Compound & Symmetry & Method & Result \\
\hline
Ca2 Cu3 Ga5 & Ibam & r2SCAN & optical absorption per unit volume of a small spherical particle in water between 400 and 700 nm 24 μm²/μm³; optical absorption per unit volume of a small spherical particle in water between 700 and 1350 nm 4.4 μm²/μm³ \\
As2 Cl2 Cs5 & Cmce & r2SCAN+rVV10 & hole eff. mass (c direction) 21 m_e; b-axis hole mass m$_{h}$,b 22 m_e \\